Computed values

transition-state theory on r2SCAN+rVV10 (no better than guessing on published processes) gives the initial uptake of tricarbonyl(trimethylenemethane)ruthenium after the inhibitor butanethiol (100 Pa; a layer with a one-molecule gap in each cell wherever it stays) on TiN(100) (bare) versus OH-terminated a-SiO2 at 4.1 per nm² (precursor supplied at 10 Pa) (remark: this method missed its lab check on sticking probabilities; first steps on ideal surfaces, not a film's selectivity; one patch of a glass that a learned potential made; the reference surface relaxed to a lower form; the slab has a lower form; this approach missed its lab check on selectivity; uptake on TiN(100) is rough) a log10 of the uptake rate ratio, TiN(100) versus SiO2, 150 °C of -25.1.